Calculated properties

crystal, space group, system, theory, remark, surface energy σ [J/m²]
V5Si, Cmmm, "(100) surface, 4.1 Å film", DFT (r2SCAN), -, 2.53
Rb2KAs(11-20) surface, P63/mmc, 14.6 Å film, hybrid DFT (HSE06), -, 0.26
Hf3BSe3(010) surface, P21/m, 8.9 Å film, DFT-PBEsol, -, 1.49
Sc4PdAg3(110) surface, P4/mmm, 4.7 Å film, hybrid DFT (HSE06), doubtful: it includes the strain energy of another functional's geometry, 1.19